Computed values

At the DFT-HSE06 level, an O vacancy with added Cl near the interface of amorphous SiO2 on amorphous InGaZnO4 (model 2) (2.3 Å into the amorphous InGaZnO4 from interface 1) (remark: one site in one model) shows an integrated spin density in charge state +1 of 0.00 μ_B, a shortest interatomic distance from the Cl atom to a bonded neighbour, Zn, charge state +1 of 2.334 angstrom and an atomic charge of Cl in the intrinsic atomic orbital basis, charge state +1 of -0.23 e.